First-principles data

* FePdPt₂ [P4/mmm]: DFT (PBEsol) magnetic moment 1.1 μB per atom
* CuAu-ordered AsGa₂P [P-4m2], 1/1 SL: DFT (r2SCAN) shear modulus (Hill average) 51.38 GPa, Young's modulus (Hill average) 127.5 GPa, Poisson's ratio (Hill average) 0.241, Vickers hardness (empirical estimate) 7.758 GPa, longitudinal speed of sound in a polycrystal 5.661 km/s, transverse speed of sound in a polycrystal 3.307 km/s
* PbS₄SnTa₂ [P-3m1], 1/1 SL: DFT (PBE) (remark: doubtful: it includes the strain energy of another functional's geometry) formation energy -0.9 eV per atom
* VFe2Al [Fm-3m]: DFT (PBEsol) formation energy -0.5 eV per atom
* MnFeNi2 [I4/mmm]: DFT (PBE) density of states within about 0.4 eV of the Fermi level 1.102 states/eV per atom, spin polarisation near the Fermi level -31.27 %, largest spin moment on one atom 3.234 μB
* PtSe₂, 2D form: DFT (r2SCAN) ionization energy 5.9 eV
* InAlP2 [P-4m2]: GFN1-xTB (tight binding) volume 24 Å³ per atom
* C₆HfNb₂Ta₂Ti [P3m1], 2/2 SL: DFT (PBEsol) density 10.64 g/cm³, mean distance to the nearest neighbour 2.213 Å, lattice constant a 3.147 Å, lattice constant c 30.77 Å, mean distance from Hf to its 6 nearest neighbours 2.270 Å, mean distance from Ti to its 6 nearest neighbours 2.190 Å
* S₂Sn, 2D form, bilayer, parallel stacking, S over Sn: PBE+D3(BJ) binding energy of the two layers 0.282 J/m²
* Al4P2AsSb [I-4]: DFT (PBEsol) formation energy -0.4 eV per atom
* MnPb₂Se₂Te [P3m1]: WC magnetic moment 0.8 μB per atom
* FLaTe [P6₃mc]: DFT (PBEsol) elastic constant C33 117.9 GPa, elastic constant C44 2.35 GPa, highest zone-centre vibration of the computed cell 238.9 cm⁻¹, Poisson's ratio (Hill average) 0.407
* As₂CrMnNi₂ [Pm], 2/2 SL: DFT (PBE) (remark: doubtful: it includes the strain energy of another functional's geometry) formation energy -0.1 eV per atom
* Li₂NbO₇SrTa [P4/mmm], 2/2 SL: SevenNet-0 (machine-learned potential) volume 12 Å³ per atom
* cubic GaP: DFT (PBEsol) shear modulus (Hill average) 50.27 GPa, Young's modulus (Hill average) 126.4 GPa, elastic constant C11 133.7 GPa, elastic constant C12 63.51 GPa, elastic constant C44 63.98 GPa, Poisson's ratio (Hill average) 0.258; vs lab value: shear modulus 56.5 GPa, Young's modulus 140 GPa, C11 141 GPa, C12 65.2 GPa (zinc blende), C44 71.6 GPa (293 K), Poisson's ratio 0.305 (298 K)
* AsNbPTa [Pm], 2/2 SL: DFT (PBE) volume 17 Å³ per atom
* MgNaSb [P4/nmm]: PBEsol0 calculated band gap 2.3 eV
* cubic LaTiO3 [Pm-3m]: DFT (PBE) formation energy -3.2 eV per atom
* CoNiPd [P3m1]: DFT (PBEsol) lattice constant a 2.592 Å, lattice constant c 6.198 Å, density 10.31 g/cm³, mean distance to the nearest neighbour 2.471 Å, mean distance from Pd to its 12 nearest neighbours 2.608 Å
* NaLaTi2O6 [P4/mmm]: DFT (LDA) electron effective mass 0.56 electron masses
* GaSe, 2D form: PBE+D3(BJ) ionization energy 5.9 eV
* BiLiO₆Ti₂ [R3]: MACE-MPA-0 (machine-learned potential) volume 12 Å³ per atom
* Mo₄Nb₂NiW [P4/mmm], 1/1 SL: DFT (r2SCAN) density of states within about 0.4 eV of the Fermi level 0.931 states/eV per atom
* AgAsBa [P6₃/mmc]: PET-MAD-S 1.6 (machine-learned potential) shear modulus (Hill average) 32.80 GPa, Young's modulus (Hill average) 80.85 GPa, elastic constant C11 108.3 GPa, elastic constant C12 32.85 GPa, elastic constant C13 25.62 GPa, elastic constant C33 76.20 GPa